Ge1 S6 Si1 Sn1 (Cc), -3% (001) biaxial strain, out-of-plane dimension fixed
functional: PET-OMat-S (machine-learned potential)
energy relative to the unstrained cell: 7.596 meV/atom
mean in-plane stress, positive in tension: -1.614 GPa

C1 N7 Ti8 (Cmmm), (001) biaxial strain, ε = +3%
functional: PET-OMat-S (machine-learned potential)
energy relative to the unstrained cell: 28.43 meV/atom
mean in-plane stress, positive in tension: 14.52 GPa

CuInSn2O6 (Pmm2), +2.4% uniaxial strain along [001]
functional: MACE-MPA-0 (machine-learned potential)
energy relative to the unstrained cell: 2.227 meV/atom
uniaxial stress, positive in tension: 2.047 GPa

MgZnO2 (P4/mmm), -1% uniaxial strain along [100]
functional: LDA
energy relative to the unstrained cell: 0.799 meV/atom
uniaxial stress, positive in tension: -2.865 GPa

zinc-blende ZnS (F-43m), +1.5% uniaxial strain along [111]
functional: PBE+D3(BJ)
energy relative to the unstrained cell: 1.625 meV/atom
uniaxial stress, positive in tension: 1.782 GPa

Nb1 O4 Ru1 (Cmmm), +1% (010) biaxial strain, out-of-plane dimension fixed
functional: r2SCAN
energy relative to the unstrained cell: 4.535 meV/atom
mean in-plane stress, positive in tension: 6.827 GPa

Ag1 In1 Ni2 (P6̄m2), +3% (0001) biaxial strain, out-of-plane dimension fixed
functional: MACE-MPA-0 (machine-learned potential)
energy relative to the unstrained cell: 16.27 meV/atom
mean in-plane stress, positive in tension: 4.504 GPa

Zr3Si5C8 (P-4), +1.5% biaxial strain in the (100) plane
functional: LDA
energy relative to the unstrained cell: 3.598 meV/atom
mean in-plane stress, positive in tension: 3.277 GPa

La2 Sb1 (I4/mmm), (001) biaxial strain, ε = +1.6%
functional: PET-OMAD-S (machine-learned potential)
energy relative to the unstrained cell: 3.537 meV/atom
mean in-plane stress, positive in tension: 1.052 GPa

B2 CoFe (Pm-3m), +2% uniaxial strain along [111]
functional: PET-OMat-S (machine-learned potential)
energy relative to the unstrained cell: 4.030 meV/atom
uniaxial stress, positive in tension: 5.492 GPa

NbW4MoC6 (P-6m2), -3% biaxial strain in the (0001) plane
functional: PET-MAD-S 1.6 (machine-learned potential)
energy relative to the unstrained cell: 40.06 meV/atom
mean in-plane stress, positive in tension: -20.62 GPa

Ni4N (P-43m), +2% biaxial strain in the (001) plane
functional: PET-OMAD-S (machine-learned potential)
energy relative to the unstrained cell: 0.549 meV/atom
mean in-plane stress, positive in tension: 0.606 GPa

Cd1 Ge2 Hg1 Sr4 (R3̄m), (112̄0) biaxial strain, ε = -1%
functional: PBEsol
energy relative to the unstrained cell: 1.595 meV/atom
mean in-plane stress, positive in tension: -0.860 GPa

rutile MgF₂ (P4₂/mnm), (001) biaxial strain, ε = -1.2%
functional: PBEsol
energy relative to the unstrained cell: 1.853 meV/atom
mean in-plane stress, positive in tension: -2.261 GPa

Al2 N1 P1 (P3m1), +2% (0001) biaxial strain, out-of-plane dimension fixed
functional: PET-OMat-S (machine-learned potential)
energy relative to the unstrained cell: 8.971 meV/atom
mean in-plane stress, positive in tension: 4.475 GPa

Ni3Sn2Sb2 (Cm), -0.8% biaxial strain in the (001) plane
functional: PET-OMat-S (machine-learned potential)
energy relative to the unstrained cell: 1.078 meV/atom
mean in-plane stress, positive in tension: -1.181 GPa

Cu2 S4 Sn1 Zn1 (I4̄), -2.25% [001] uniaxial strain, lateral dimensions fixed
functional: PBE
energy relative to the unstrained cell: 2.991 meV/atom
uniaxial stress, positive in tension: -2.109 GPa

Fe1 Mn1 Ni6 (P4/mmm), (110) biaxial strain, ε = -2.25%
functional: PET-OMat-S (machine-learned potential)
energy relative to the unstrained cell: 13.09 meV/atom
mean in-plane stress, positive in tension: -8.543 GPa

Br6 K2 Se1 (Fm3̄m), ε_[111] = -1%, uniaxial
functional: MACE-MPA-0+D3(BJ) (machine-learned potential)
energy relative to the unstrained cell: 0.278 meV/atom
uniaxial stress, positive in tension: -0.280 GPa

Cu2 Ga1 In1 O4 (P3̄m1), (0001) biaxial strain, ε = +2.4%
functional: PBE
energy relative to the unstrained cell: 8.685 meV/atom
mean in-plane stress, positive in tension: 4.461 GPa

S5 Se1 Zn6 (P4̄m2), +4.5% [110] uniaxial strain, lateral dimensions fixed
functional: PBEsol
energy relative to the unstrained cell: 12.52 meV/atom
uniaxial stress, positive in tension: 4.442 GPa

hcp Co (P6₃/mmc), ε_[0001] = +1%, uniaxial
functional: EAM (force field)
energy relative to the unstrained cell: 0.991 meV/atom
uniaxial stress, positive in tension: 2.817 GPa

Cd2 Pt1 Zn1 (P4/mmm), ε_[001] = +1%, uniaxial
functional: LDA
remark: doubtful
energy relative to the unstrained cell: 0.135 meV/atom

ordered Ge₀.₁₂₅Si₀.₈₇₅ (Pmm2), +3% [100]/[010] shear strain
functional: AM05
energy relative to the unstrained cell: 2.672 meV/atom
shear stress: 1.399 GPa

ordered GaP₀.₈As₀.₂ (R3m), +3% [0001]/[11̄00] shear strain
functional: PBEsol
energy relative to the unstrained cell: 2.594 meV/atom
shear stress: 1.295 GPa

Au4 K1 La1 O8 (I4̄), (001) biaxial strain, ε = +1%
functional: SevenNet-0 (machine-learned potential)
energy relative to the unstrained cell: 1.098 meV/atom
mean in-plane stress, positive in tension: 1.149 GPa

ordered Mg₀.₅Cd₀.₅Te (P3m1), ε_[112̄0] = +1.5%, uniaxial
functional: LDA
energy relative to the unstrained cell: 0.807 meV/atom
uniaxial stress, positive in tension: 0.545 GPa

L12 FeNi₃, ε_[001] = +1.5%, uniaxial
functional: SevenNet-0 (machine-learned potential)
energy relative to the unstrained cell: 0.729 meV/atom
uniaxial stress, positive in tension: 1.461 GPa

ordered Hf₀.₈Zr₀.₂N (R3̄m), +1% [112̄0] uniaxial strain, lateral dimensions fixed
functional: MACE-MPA-0 (machine-learned potential)
energy relative to the unstrained cell: 1.529 meV/atom
uniaxial stress, positive in tension: 4.138 GPa

rutile (TiO₂), (001) biaxial strain, ε = +3.6%
functional: Buckingham (force field)
energy relative to the unstrained cell: 34.20 meV/atom
mean in-plane stress, positive in tension: 14.19 GPa

WMoS2Se2 (P3m1), +2% biaxial strain in the (0001) plane, other dimensions held
functional: r2SCAN+rVV10
energy relative to the unstrained cell: 12.45 meV/atom
mean in-plane stress, positive in tension: 4.964 GPa

B1 N1 (P6̄m2), ε_[112̄0] = +3%, uniaxial
functional: GFN1-xTB (tight binding)
energy relative to the unstrained cell: 18.97 meV/atom
uniaxial stress, positive in tension: 21.52 GPa